DFT results

| Compound | Space group | Case | Method | Remark | Result | expt. |
|---|---|---|---|---|---|---|
| Zn4TeSe3 | P-43m | neutral Se-on-Te antisite, 32-atom cell, from the pure elements | PET-OMat-S (machine-learned potential) | - | formation enthalpy -0.57 eV | - |
| B1 YN | - | (001) face, film 4.9 angstroms in thickness | DFT-LDA | doubtful: it includes the strain energy of another functional's geometry | surface energy σ 1.22 J/m^2 | - |
| Sn4S5Se3 | P1 | P substituting for S (site 5 of 5), 1 in 10 | r2SCAN+D3(BJ) | doubtful: it includes the strain energy of another functional's geometry | ΔE_sub 2.41 eV | - |
| YAlO3 | R-3c | - | PW91 | - | E_f -3.35 eV atom⁻¹ | YAlO3 (perovskite, Pnma): formation enthalpy = -1813.4 kJ/mol (298 K) |